Computed values

Crystal  Symmetry  Case  Theory  Remark  Result
CH<sub>3</sub>CHCH<sub>2</sub>(a) → CH<sub>3</sub>CHCH(a) + H(a) on the Ru(10-15) facet  -  -  rev-vdW-DF2  this method missed its lab check  activation barrier from the adsorbed reactant 0.52 eV; energy of the transition state relative to the gas-phase reactant -1.28 eV
wurtzite AlN with Y on 16.7% of the cation sites  -  (0001) film at +3% biaxial strain, one quasi-random Al40Y8N48 cell, uniform polarization reversal through the layered hexagonal structure  LDA  -  spontaneous polarization (half the charge switched along c) 103.5 μC/cm²
Cu<sub>2</sub>O(100) model of the Cu native oxide, with 5.6 bridging OH sites per nm²  -  reaction O-H* + HfCl4 → O-HfCl3* + HCl at a full inhibitor layer of 3-hexyne (bound by hexyne + H* → C6H11*; 2.8 per nm²), less one molecule per cell,, lateral cell area: 1.43 nm²  optB88-vdW//r2SCAN+rVV10  not checked against measurements; other bonds change too  reaction energy (from the separated reactants to the adsorbed products) -1.18 eV; reaction energy (from the separated reactants to the separated products) -1.02 eV
ZrO<sub>2</sub> (polar orthorhombic, No. 29) doped with Ga and Nb on 3.12% and 3.12% of the cation sites respectively  -  fully relaxed Zr<sub>30</sub>GaNbO<sub>64</sub> supercell, one special quasi-random structure  HSE06  not checked against measurements  lattice constant a 5.273 Å; lattice constant b 5.045 Å; lattice constant c 5.073 Å
amorphous InGaZnO4  -  O atom (bonded to 2 In and 1 Ga; to 2 In and 2 Ga without the defect; 3.27 Å from the defect) at an O vacancy (charge +2; the missing O was bonded to 1 Ga and 3 Zn; nearest metals Zn at 2.1 Å, Zn at 2.6 Å, Zn at 2.7 Å, Ga at 2.9 Å and In at 3.5 Å)  LAK on r2SCAN geometries  such values missed their lab check; a learned potential made the glass  quadrupole coupling C_Q of ¹⁷O 4.15 MHz
an extra Mo atom in porous organosilicate glass (SiCOH) with two methyl groups to three Si  -  charge 0, mean over cells  r2SCAN  the glass is a bond-switching model  Bader charge of Mo (at the start of migration) 1.00 e; net spin moment (at the start of migration) 4 μB; distance from Mo to its nearest atom (at the start of migration) 1.72 Å; strain energy of the glass (at the start of migration) 5.08 eV
amorphous SiBCN with 8 at.% H (Si<sub>28</sub>B<sub>24</sub>N<sub>54</sub>C<sub>8</sub>H<sub>10</sub> model)  -  reaction Si-N + NH3 → Si-NH2 + H-N of one molecule with one Si-N bond, one typical site, r(Si–N) = 1.67 Å, CN of attacked Si = 3 N + 1 C, CN of leaving N = 3 Si, θ(Si–N–Si) = 124°, 140° from the reacting bond  r2SCAN+rVV10  the glass is a bond-switching model; this glass's gap and easiest reactions may be those of defects  calculated gap of the cell at Γ (before the molecule comes) 2.25 eV; calculated gap of the cell at Γ (with the molecule beside it, before it reacts) 2.34 eV
dissociation of an isolated IrH(PF<sub>3</sub>)<sub>2</sub> molecule into Ir(PF<sub>3</sub>)<sub>2</sub> and H⁻ upon capture of a free electron  -  -  B2GP-PLYP-D3(BJ)//ωB97X-D3(BJ)  not checked against measurements  thermochemical threshold energy at 0 K 2.62 eV
ferroelectric orthorhombic HfO<sub>2</sub>  -  interstitial silicon (Si<sub>i</sub>), minimum-energy geometry along the jump path  r2SCAN  a rival form or path lies close; not checked against measurements  lowest principal value of the elastic dipole (positive if it expands the crystal) (charge 0) 5.5 eV; middle principal value of the elastic dipole (positive if it expands the crystal) (charge 0) 20.3 eV; highest principal value of the elastic dipole (positive if it expands the crystal) (charge 0) 28.5 eV
B2 NiAl  Pm-3m  Zn on Al's site  PBEsol  not checked against measurements  change in formation energy at a hydrostatic volume change of -1.5% -8 meV; change in formation energy at a hydrostatic volume change of +1.5% 7 meV; change in formation energy at -2% biaxial strain in the (001) plane -23 meV; change in formation energy at +2% biaxial strain in the (001) plane -8 meV; change in formation energy at -1% strain under uniaxial stress along [100] -2 meV; change in formation energy at +1% strain under uniaxial stress along [100] 0 meV
isolated system of one neutral fluorine atom and one neutral calcium atom  -  spin treatment: unrestricted, state: lowest found  scalar-relativistic r2SCAN  -  expectation value of S² (0.125 Å apart) 0.75; expectation value of S² (0.15 Å apart) 0.75; expectation value of S² (0.2 Å apart) 0.75; expectation value of S² (0.25 Å apart) 0.75; expectation value of S² (0.3 Å apart) 0.76; expectation value of S² (0.35 Å apart) 0.76
gas-phase ion-pair formation e⁻ + MgCl(NEt2) → Mg(NEt2)⁺ (rearranged) + Cl⁻ + e⁻  -  -  r2SCAN-D4//ωB97X-D3(BJ)  not checked against measurements  thermochemical threshold energy at 0 K 7.90 eV
AuAl2  Fm-3m  interstitial H, most stable site, H next to 1 Au and 2 Al  r2SCAN  -  shortest H-Au distance 1.77 Å; shortest H-Al distance 1.80 Å; distance of H from the nearest ideal Al site 1.62 Å
the reaction BCl3* → BCl2* + Cl* on Mo(321) precovered with 23.4 B per nm²  -  1.11 nm² cell  RPBE//rev-vdW-DF2  the layer has a lower arrangement that the search missed; the saddle has no imaginary mode on a rigid slab; the surface itself rearranges; counts from the reactant's rearranged layer  energy of the transition state relative to the gas-phase reactant 0.26 eV
the reactant complex of the gas-phase protolysis WH2Cp2 + HCOOH → WH(HCOO)Cp2 + H2  -  singlet  PBE0-D3(BJ)//ωB97X-D3(BJ)  not checked against measurements  enthalpy at 298 K relative to the separated reactants -42.1 kJ/mol
CuBi  Pmma, orthorhombic  geometry optimized at the r²SCAN level, axis convention b < a < c  HSE06  without dispersion, so weakly bound layers or chains may lie too far apart  product ρλ of resistivity and mean free path (constant mean free path, along a) 12.0 ×10⁻¹⁶ Ω m²; product ρλ of resistivity and mean free path (constant mean free path, along b) 15.9 ×10⁻¹⁶ Ω m²; product ρλ of resistivity and mean free path (constant mean free path, along c) 96.1 ×10⁻¹⁶ Ω m²; product ρλ of resistivity and mean free path (constant mean free path, from the conductivity's mean over directions) 19.2 ×10⁻¹⁶ Ω m²
a-SiO<sub>2</sub> with a surface OH coverage of 4.1 per nm²  -  reaction O-[C8H11O2Si]* + Hf(NMe2)4 → O-Hf(NMe2)3* + [C8H11O2Si]NMe2 (Hf(NMe2)4 = tetrakis(dimethylamido)hafnium) at a full inhibitor layer of trimethoxy(phenyl)silane (bound by SiPh(OMe)3 + H* → SiC8H11O2* + CH4O; 2.1 per nm²), 1.45 nm² supercell, gas pressure 10 Pa  transition-state theory on optB88-vdW//r2SCAN+rVV10  not checked against measurements; one patch of a glass that a learned potential made; the slab has a lower form; with estimated vibrations  log10 of the net rate per site in s⁻¹, ignoring competing reactions (150 °C) -13.4; log10 of the net rate per site in s⁻¹, ignoring competing reactions (250 °C) -12.1; log10 of the net rate per site in s⁻¹, ignoring competing reactions (350 °C) -11.3
copper (111) (clean starting surface, added hydrogen coverage 18.2 nm⁻²)  -  recoil ejection of H from the surface, T = 0 K, cell area A = 0.66 nm², outward recoil ⊥ surface, outermost H bound to 3 substrate Cu atoms  r2SCAN  -  mean length of its H-Cu bonds to the surface (before the kick) 1.69 Å; Bader charge of the kicked H (before the kick) -0.23 e; mean Bader charge of the Cu bonded to it (before the kick) 0.25 e
clean TiN(100)  -  reaction triazole → C2H3N3* (with its ring open; triazole = 1,2,4-triazole), lateral cell area: 1.16 nm²  r2SCAN+rVV10  not checked against measurements  reaction energy (from the separated reactants to the adsorbed products) -2.09 eV
the gas-phase dissociation SH(NMe2) → SH + NMe2  -  -  ωB97M-V//ωB97X-D3(BJ)  not checked against measurements  bond dissociation energy at 0 K 2.54 eV
amorphous Si3N4 with 4.3 NH2 and 4.3 NH per nm²  -  inhibitor layer of pinacolborane (bound by HBpin + H* → BC6H12O2* + H2), 1.16 nm² cell  optB88-vdW//r2SCAN+rVV10  r2SCAN+rVV10 missed its lab check on layers' densities and losses; one patch of a glass that a learned potential made; the slab has a lower form  saturation coverage (until sites run out or further molecules gain over 0.5 eV less than the first) 2.6 molecules per nm²
antipolar orthorhombic (Pbca) Hf0.5Zr0.5O2 with Sn on 6.25% of the cation sites  -  stress-free, one quasi-random Hf15Zr15Sn2O64 cell  HSE06 on r2SCAN+rVV10 geometries  not checked against measurements  energy relative to the polar Pca21 phase -7.8 meV per formula unit
fragmentation of the cyclic adsorbate C(CH<sub>2</sub>CH<sub>3</sub>)(SiCl)CHCHCHCH into ethyl-Cp and SiCl adspecies on the silicon-terminated (111) facet of CoSi<sub>2</sub>  -  -  optB88-vdW//rev-vdW-DF2  the same calculation in rev-vdW-DF2 missed its lab check  activation barrier from the adsorbed reactant 0.87 eV
the gas-phase reaction S(NMe2) → S + NMe2  -  -  ωB97M-V//PBE0-D3(BJ)  not checked against measurements  bond dissociation enthalpy at 298 K 321.0 kJ/mol; Gibbs energy of reaction at 298 K and 1 bar 281 kJ/mol; Gibbs energy of reaction at 500 K and 1 bar 254 kJ/mol; Gibbs energy of reaction at 700 K and 1 bar 226 kJ/mol